Task: estimate the r2SCAN molecular dynamics result for one impact of a neutral 75 eV Ar atom on initially clean buckled-dimer Si(100)-p(2×2) with 13.5 F atoms added per nm² (incident along the normal, aimed at a point 0.1 Å from the middle of the widest gap between the top atoms, on a line that passes 1.44 Å from F 0.5 Å below the top and 0.89 Å from Si 3.5 Å below the top, slab at 0 K, depths below the host's highest atom, negative above it) (remark: one trajectory, not a mean).
Answer: kinetic energy of the projectile (at 511.3 fs) 0.10 eV

Q: What does DFT-r2SCAN give for a Ga atom (with a share of the trapped electrons; neighbours O at 1.86, 1.95 and 1.98 Å; nearest metal In at 2.62 Å; 1.84 Å from the defect) at an O vacancy holding one H (charge -1; as H on metal; the missing O was bonded to 3 In and 1 Ga; nearest metals Ga at 1.8 Å, In at 2.2 Å, In at 2.4 Å, In at 2.5 Å and Ga at 3.4 Å) in amorphous InGaZnO_x (In/Ga/Zn molar ratio 2/1/2) (remark: such values missed their lab check; a learned potential made the glass; it may ionize in a larger cell; metals trap two of the electrons, and in HSE06 such forms are almost never as stable as charge +1)?
A: The quadrupole coupling C_Q of ⁷¹Ga is -26.0 MHz and the field-gradient asymmetry η is 0.39.

Q: What does DFT-PBEsol give for random substitution of silicon by aluminum in cobalt disilicide (Fm-3m) (12.1 per 100 lattice sites, or 18% of the Si sites)?
A: The density of states at the Fermi level is 0.49 states/(eV atom).

Q: What does PBEsol on HSE06 geometries give for manganese at the zirconium position in monoclinic zirconium oxide (P2_1/c) (charge +1, spin 2, about C1 symmetry, nucleus: Zr with 7 O at 2.04 to 2.28 Å, 3.14 Å from the atom with the most spin) (remark: not checked against measurements)?
A: The quadrupole coupling eQVzz/h of ⁹¹Zr is -21.2 MHz.